DFT results

Compound, Space group, Case, Functional, Remark, Result
a-InGaZnO (In:Ga:Zn = 4:2:3), -, "O atom (bonded to 2 In and 2 Zn; 3.49 Å from the defect) at interstitial H (charge +1; as a hydroxyl; nearest metals Ga at 2.5 Å, In at 2.5 Å, In at 2.6 Å, Ga at 2.7 Å and In at 2.8 Å)", DFT-r2SCAN, such values missed their lab check; a learned potential made the glass, C_Q(¹⁷O) 3.20 MHz; quadrupolar asymmetry 0.73
gas-phase release of a singly charged chlorine cation from TiCl₃I⁺ to form TiCl₂I, -, -, ωB97M-V//ωB97X-D3(BJ), not checked against measurements, dissociation energy (T = 0 K) 6.92 eV
4H-SiC, P63mc, "Zr on C's site, on the 2a site with 4 Si neighbours at a mean 1.89 Å", DFT-HSE06, -, "r_min(Zr–C), charge state q = +4 2.34 Å; Zr dopant offset from the lattice site at q = +4 1.07 Å; r_min(Zr–Si), charge state q = +3 2.34 Å; Zr dopant offset from the lattice site at q = +3 1.03 Å; r_min(Zr–Si), charge state q = +2 2.32 Å; Zr dopant offset from the lattice site at q = +2 0.95 Å"
InCl(OH) + Cl channel of gas-phase InCl₂(OH) dissociation, -, -, ωB97M-V//ωB97X-D3(BJ), not checked against measurements, bond cleavage energy at 0 K 3.74 eV
amorphous In-Ga-Zn oxide (In:Ga:Zn = 1:3:2), -, "Ga atom (bonded to 4 O; 3.69 Å from the defect) at an O vacancy holding one H (charge +1; as H on metal; the missing O was bonded to 2 Ga and 1 Zn; nearest metals Ga at 1.9 Å, Zn at 1.9 Å, Ga at 2.4 Å, Ga at 3.7 Å and Zn at 3.9 Å)", DFT-r2SCAN, such values missed their lab check; a learned potential made the glass, C_Q (e²qQ/h) of ⁷¹Ga -24.6 MHz; quadrupolar asymmetry 0.30
isolated system of one neutral technetium atom and one neutral thallium atom, -, "lowest electronic state found, head-on collision, vs. center-of-mass energy", scalar-relativistic r2SCAN, "not checked against measurements; r2SCAN's free Tc atom has a configuration that isn't the lowest in CCSD(T); lacks spin-orbit coupling, which matters here", internuclear separation at closest approach for E = 1 eV 2.090 Å; internuclear separation at closest approach for E = 3 eV 1.983 Å; internuclear separation at closest approach for E = 10 eV 1.788 Å; internuclear separation at closest approach for E = 30 eV 1.545 Å; internuclear separation at closest approach for E = 100 eV 1.247 Å
fcc Rh Σ5 (110)/(71̄0)[001] ATGB, -, -, DFT-PBEsol, the same calculation in r2SCAN missed its lab check, γ_GB 1.781 J m⁻²
interstitial N at the coincidence interface of RuAl(110) with Si-terminated 3C-SiC(111), -, "one solute atom per 1.64 nm², matched at 13:20 surface cells, rotated by 16.1°, SiC strained by 0.8% and -1.3%", DFT-r2SCAN, "this method missed its lab check; an idealized interface, with no sites tried inside the SiC; includes a transfer of charge that parted faces wouldn't have", "free-surface minus interface segregation energy per solute atom (Rice-Wang, negative = embrittling), with the solute on the SiC fracture surface -0.31 eV; change in work of separation per unit area, solute on the SiC fracture surface -0.03 J m⁻²"
hydroxylated m-ZrO₂(1̄11) with 4.5 bridging OH/nm², -, "dimethylbis(methylcyclopentadienyl)hafnium adsorbed, in-plane cell area 1.33 nm²", transition-state theory on HSE06-D3(BJ)//r2SCAN+rVV10, not checked against measurements, Arrhenius parameter E_a of molecular desorption at 250 °C 1.25 eV; log10 of the rate constant for non-dissociative desorption in s⁻¹ at 150 °C 2.9; log10 of the rate constant for non-dissociative desorption in s⁻¹ at 250 °C 5.8; log10 of the rate constant for non-dissociative desorption in s⁻¹ at 350 °C 7.7; log10 of the rate constant for non-dissociative desorption in s⁻¹ at 450 °C 9.1
"clean Si(001)-2x1, rebonded SB-stepped", -, "reaction Si3H8(g) → SiH(SiH3)2* + H* (dissociative adsorption) at two neighbouring rebonded atoms at a step's foot (bare Si and bare Si), in-plane supercell area 4.73 nm²", r2SCAN+rVV10, "a structure isn't fully relaxed; other bonds change too; the steps were kept buckled, though a level form with spins is lower in some methods", "ZPE correction to the reaction energy, separated reactants → product 0.05 eV"
excess Ir atom in non-crystalline Cu₅₀Ta₅₀, -, "seeded in the largest open-volume sites and relaxed, site-averaged", RPBE on r2SCAN geometries, not checked against measurements; a learned potential made the glass, incorporation energy with respect to bulk Ir -0.50 eV
oxygen vacancy in amorphous In–Zn–O (In:Zn = 1:2), -, mean over samples, HSE06 (relaxed in HSE06) + transition-state theory with r2SCAN prefactors, a learned potential made the glass; not checked against measurements, "log10 D_eff [cm²/s] (T = 100 °C, E_F = CBM, trapping at q = 0) -17.4; log10 D_eff [cm²/s] (T = 200 °C, E_F = CBM, trapping at q = 0) -14.0; log10 D_eff [cm²/s] (T = 300 °C, E_F = CBM, trapping at q = 0) -11.9; log10 D_eff [cm²/s] (T = 400 °C, E_F = CBM, trapping at q = 0) -10.3"
extra zinc atom in sp² amorphous BN, -, "total cell charge 0, mean over cells of the lowest-energy site", PBEsol on r2SCAN geometries, not checked against measurements; the glass is a bond-switching model; the glass settled further in some cells, incorporation energy with respect to bulk Zn -0.23 eV; solution energy relative to a free Zn atom -1.82 eV
a-Al₂O₃ with a surface OH coverage of 7.2 per nm², -, "reaction O-H* + Hf(NMe2)4 → O-Hf(NMe2)3* + HNMe2 (Hf(NMe2)4 = tetrakis(dimethylamido)hafnium) at a full inhibitor layer of acetic acid (bound by AcOH + OH* → C2H3O2* + H2O; 5.4 per nm²), in-plane cell area 1.11 nm², pressure of the gas 10 Pa", transition-state theory on optB88-vdW//r2SCAN+rVV10, not checked against measurements; one patch of a glass that a learned potential made; the reference layer relaxed to a lower form; the slab has a lower form; with estimated vibrations, "Arrhenius E_a of the reaction from the adsorbed state at 250 °C 2.11 eV; log k (base 10, k in s⁻¹) for the surface reaction from the adsorbed state at 250 °C -7.2; log10 of the reaction probability per surface collision at 250 °C -18.7"
Mo₂N, "I4₁/amd, No. 141", "Au diffusion via vacancies, on the Mo sublattice, in a pair with one Mo vacancy", optB86b-vdW on r2SCAN geometries, "the same calculation in r2SCAN missed its lab check; the host's order may not be its lowest; the perfect host can distort, which makes this less sure; may not be converged with the cell's size", extrinsic diffusion activation energy (fixed vacancy concentration) 2.34 eV
monoclinic ZrO₂(001) film on an amorphous SiO₂ substrate, -, Si atom (bonded to 4 O at 1.61 to 1.64 Å; 5.7 Å into the amorphous SiO2 from the interface) in a stack, PBEsol ΔSCF on HSE06 geometries, atoms' shifts narrowly missed their lab check; one small model of the interface; the frozen core made Si's shifts 12% too large in test molecules, silicon 2p binding energy minus its average over the interior of the amorphous SiO₂ layer 0.23 eV; initial-state Si 2p CLS (vs. a-SiO₂ interior average) 0.25 eV; ΔBE(Si 2p) from final-state screening (vs. a-SiO₂ interior average) -0.02 eV
gaseous TaF5(PMe3)⁺, -, "doublet, in loosely held pieces, cation of: pentafluoro(trimethylphosphine)tantalum", ωB97X-D3(BJ), -, vibrational zero-point energy 3.410 eV
wurtzite BeO, "P6₃mc, No. 186", "P on the O site, charge 0, 1 unpaired e⁻, defect conc. 1E20/cm³", PBEsol (partly with r2SCAN force constants) + T-matrix and Boltzmann transport, "the same calculation in r2SCAN missed its lab check; leaves out scattering by the defect's spin or reorientation; the change in the bonds probably reaches beyond the atoms calculated; from a small supercell, whose images affect the defect strongly; rough, as an atom is too loosely held to be harmonic", defect contribution to the mean phonon scattering rate at 3 THz 33 ns⁻¹; defect contribution to the mean phonon scattering rate at 4 THz 33 ns⁻¹; defect contribution to the mean phonon scattering rate at 6 THz 120 ns⁻¹; defect contribution to the mean phonon scattering rate at 8 THz 210 ns⁻¹; defect contribution to the mean phonon scattering rate at 12 THz 150 ns⁻¹; defect contribution to the mean phonon scattering rate at 16 THz 150 ns⁻¹
reaction Ti(N(CH3)2)2(NH2)Cl2* → Ti(N(CH3)2)2(NH)Cl2* + H* on N/Ti-terminated TiN(100), -, -, r2SCAN+rVV10//rev-vdW-DF2, this method puts whole depositions too far uphill, ΔE_rxn (species adsorbed separately) 0.41 eV
amorphous InGaZnO4 of low density (4.75 g/cm³), -, "O atom (bonded to 2 In and 2 Zn; 2.46 Å from the defect) at an O vacancy holding two H (charge 0; as two H on metals; the missing O was bonded to 1 In and 3 Zn; nearest metals Zn at 1.9 Å, In at 2.0 Å, Zn at 2.1 Å, Zn at 2.9 Å and Zn at 3.1 Å)", HSE06 on r2SCAN geometries, such values missed their lab check; a learned potential made the glass, C_Q(¹⁷O) -2.13 MHz
gas-phase dissociative ionization e⁻ + ZnHMe → ZnMe + H⁺ + 2 e⁻, -, -, r2SCAN-D4//ωB97X-D3(BJ), not checked against measurements, 0 K thermochemical limit for the reaction 16.91 eV
TiSi₂O₆ (amorphous), -, "reaction Ti-O + H2O → Ti-OH + H-O of one molecule with one Ti-O bond, for cleavage of one typical Ti–O bond of length 1.8 Å, Ti center bound to 5 O, departing O bound to 1 Si and 1 Ti, Ti–O–Si angle 123°", PBE0-D3(BJ) on r2SCAN+rVV10 geometries, the same calculation in r2SCAN+rVV10 missed its lab check on reaction energies; a learned potential made the glass; other bonds change too; the search is unsure in glasses with a metal; the attacked bond doesn't fully break, overall reaction energy from the free gas molecule and guest-free glass to the product (negative if downhill) 0.01 eV
gas-phase reaction InH2Et → InHEt + H, -, -, a collision-limit estimate on ωB97M-V//PBE0-D3(BJ), not checked against measurements, upper limit of log10 k∞ (k∞ in s⁻¹) at 200 °C -16.6; upper limit of log10 k∞ (k∞ in s⁻¹) at 300 °C -10.8; upper limit of log10 k∞ (k∞ in s⁻¹) at 400 °C -6.7
MoSi2, I4/mmm, "free-standing 0.59 nm thick (101) film, 6 atomic layers, both faces Si-terminated and cut 0.99 Å above the next Mo layer, with 7.4 O atoms/nm² adsorbed in an ordered layer on the top face, 300 K, current along [010]", DFT-r2SCAN, not checked against measurements, "width-normalized ballistic conductance 4.78 G₀/nm; ballistic conductance per unit cross-sectional area 0.625 ×10¹⁵ S/m²; specific ballistic conductance (G/A) divided by its bulk value 5.77; conductivity ratio σ/σ_bulk assuming equal, constant relaxation times 2.84; fraction of the adsorbate-free film's ballistic conductance along the same lattice direction 0.960"
ZrHfO₄, "P2₁, No. 4", "F interstitial defect, chemically ordered alloy", r2SCAN with HSE06 band edges, a lower state may be missing; the guest may have taken a host atom's site; a charge may not be stable; the carriers may be the host's own; the host's gap may be too narrow; the carriers probably lie mostly on the host's atoms, E(+3/+2) - E_VBM 0.09 eV; E_CBM - E(+3/+2) 5.62 eV
a-InGaZnO (In:Ga:Zn = 5:1:6), -, "O atom (bonded to 1 In and 3 Zn; 3.57 Å from the defect) at an O vacancy holding two H (charge +2; as one H on metal and a hydroxyl; the missing O was bonded to 2 In and 1 Ga; nearest metals Ga at 1.7 Å, In at 2.1 Å, Zn at 3.2 Å, In at 3.3 Å and Zn at 3.4 Å)", DFT-r2SCAN, "not checked against measurements; a learned potential made the glass; without the cell's charged background, about 0.2 eV higher per unit of positive charge; with the core hole its sign may differ", initial-state O 1s core-level shift (CLS) from the mean O binding energy in the defect-free film 0.18 eV; initial-state O 1s core-level shift (CLS) from the same atom's binding energy in the pristine structure 0.12 eV
oxygen interstitial (O_i) in a-In-Ga-Zn-O with In:Ga:Zn = 2:3:1, -, "site with a peroxide configuration at q = 0, O–Ga = 1.97 Å and O–In = 2.33, 2.58 Å on one O, O–In = 2.29, 2.43 Å on the other", HSE06 (relaxed in HSE06), "a learned potential made the glass; not checked against measurements, and a related check on crystals missed; one site in one model", U_eff -0.60 eV
O solute at the Σ13(510)[001] symmetric tilt grain boundary of fcc Cu, -, "interstitial dopant, areal concentration 3.07×10¹⁸ m⁻²", PBEsol + Landauer transport, the same calculation in r2SCAN missed its lab check on pure metals' clean boundaries; may not be converged, increase in resistance-area product over the clean boundary 0.39 fΩ m²; RA 0.501 fΩ m²; mean electron reflection probability 36.2 %; Landauer conductance per unit area 0.7223 ×10¹⁵ S/m²
the gas-phase reaction B(OEt)3 + H2O → B(OH)(OEt)2 + EtOH, -, -, r2SCAN-D4//PBE0-D3(BJ), not checked against measurements; the barrier from the reactants' complex may be much higher, "ΔH^‡ at 298 K for one step, referenced to isolated reactants 81.5 kJ/mol"
"otherwise clean Si(001)-2×1, with its top three layers of Ge", -, "reaction H* + H* → H2(g) (recombinative desorption) at neighbouring atoms of two dimers in one row (Ge-H and Ge-H), in-plane supercell area 2.36 nm²", r2SCAN+rVV10, "not checked against measurements; a state with two lone dangling bonds may have a lower, spin-polarized form; includes a rearrangement after desorption", desorption energy E_des (gaseous product) -0.21 eV
bare Ru(0001) slab, -, "bis(ethylcyclopentadienyl)ruthenium adsorbed on a full inhibitor layer of 3-hexyne (bound by hexyne → C6H9* + ½ H2; 3.2 per nm²), less one molecule per cell,, in-plane cell area 1.57 nm²", transition-state theory on r2SCAN+rVV10, not checked against measurements; with estimated vibrations, Arrhenius parameter E_a of molecular desorption at 250 °C 0.65 eV; log10 of the pre-exponential factor for molecular desorption in s⁻¹ at 250 °C 18.2; log10 of the rate constant for non-dissociative desorption in s⁻¹ at 150 °C 10.5; log10 of the rate constant for non-dissociative desorption in s⁻¹ at 250 °C 12.0; log10 of the rate constant for non-dissociative desorption in s⁻¹ at 350 °C 13.0
amorphous SiO2 with 4.1 OH per nm², -, "reaction O-H* + Ru(PhEt)(Et-chd) → O-Ru(PhEt)(Et-chd·H)* (Ru(PhEt)(Et-chd) = (1-ethyl-1,4-cyclohexadiene)(ethylbenzene)ruthenium) at a full inhibitor layer of (dimethylamino)trimethylsilane (bound by SiMe3(NMe2) + H* → SiC3H9* + C2H7N; 2.8 per nm²), less one molecule per cell,, 1.45 nm² cell", r2SCAN+rVV10, not checked against measurements; an unconfirmed saddle; one patch of a glass that a learned potential made; the slab has a lower form, "E_TS − E(separated reactants) 0.15 eV; E_a from the adsorbed state 1.01 eV; increase in TS energy caused by the inhibitor, relative to the uninhibited surface, each at its best site 0.95 eV"